Simulation summary

crystal & space group & functional & E_f [eV/atom] & measured \\
\hline
MgMnTi2O6 & R-3 & r2SCAN+U & -3.0 & - \\
PtSi3P2 & P1 & HSE06 & -0.5 & - \\
LiB6C & Amm2 & r2SCAN+rVV10 & -0.3 & - \\
Ca6Si6O17(OH)2 & P-1 & r²SCAN & -3.1 & Ca6Si6O17(OH)2 (phase not stated): formation enthalpy -10025 kJ/mol (298 K) \\
Ti4ZnGa5 & P4/m & r²SCAN & -0.5 & - \\
orthorhombic BaSi2 & Pnma & r2SCAN+rVV10 & -0.5 & formation enthalpy -36.6 kcal/mol (298 K) \\
Ag2GaBSe4 & I-4 & r²SCAN & -0.3 & - \\
stannite Cu2CdSiTe4 & I-42m & r2SCAN+rVV10 & -0.2 & - \\
CuCdGaS3 & I-42d & r2SCAN+rVV10 & -0.7 & - \\
Al2VF9 & P-3m1 & r2SCAN+U & -3.6 & - \\
Ti3Os & Fm-3m & r²SCAN & -0.4 & - \\
BaSrYNbO6 & F-43m & r²SCAN & -3.4 & - \\
LiMoO(PO4) & P-1 & r2SCAN+U & -2.4 & - \\
La2Rh2Au & Cmmm & r²SCAN & -0.8 & - \\
Fe2BeSi & I4/mmm & r²SCAN & -0.2 & - \\
TiNb3N4 & Pm-3m & r²SCAN & -1.3 & - \\